PtCu2Zn4 in I4/mmm, tetragonal; r²SCAN; shear modulus: 51.1 GPa; Young's modulus: 136 GPa; Poisson ratio: 0.33; density: 9.54 g/cm³; hydrostatic bulk modulus: 131 GPa; universal anisotropy index: 1.2
La2SnAs in Cmcm, orthorhombic; r2SCAN+rVV10; shear modulus: 35.2 GPa; Young's modulus: 89.3 GPa; Poisson ratio: 0.27; density: 6.35 g/cm³; hydrostatic bulk modulus: 64.8 GPa; universal anisotropy index: 0.97
NaH2PO4 in P21/c; r²SCAN; shear modulus: 20.2 GPa; Young's modulus: 51.2 GPa; Poisson ratio: 0.27; density: 2.40 g/cm³; hydrostatic bulk modulus: 33.3 GPa; universal anisotropy index: 0.85; vs expt.: density 2.36 g/cm³
Ba2Au5Zn5 in Amm2; r²SCAN; shear modulus: 22.2 GPa; Young's modulus: 60.3 GPa; Poisson ratio: 0.36; density: 10.4 g/cm³; hydrostatic bulk modulus: 69.9 GPa; universal anisotropy index: 0.12
LaZr2F11 in Ibam; r²SCAN; shear modulus: 44.0 GPa; Young's modulus: 113 GPa; Poisson ratio: 0.28; density: 3.99 g/cm³; hydrostatic bulk modulus: 80.5 GPa; universal anisotropy index: 0.64
InSnTe3 in P-31m, trigonal; r2SCAN+rVV10; shear modulus: 11.2 GPa; Young's modulus: 29.4 GPa; Poisson ratio: 0.31; density: 5.94 g/cm³; hydrostatic bulk modulus: 21.7 GPa; universal anisotropy index: 4.3
Zr4AlSi in P4/mcc; r²SCAN; shear modulus: 72.9 GPa; Young's modulus: 181 GPa; Poisson ratio: 0.24; density: 5.76 g/cm³; hydrostatic bulk modulus: 116 GPa; universal anisotropy index: 0.35
Pd9SnBi2 in P4/mmm; r²SCAN; shear modulus: 38.6 GPa; Young's modulus: 107 GPa; Poisson ratio: 0.38; density: 12.3 g/cm³; hydrostatic bulk modulus: 147 GPa; universal anisotropy index: 0.16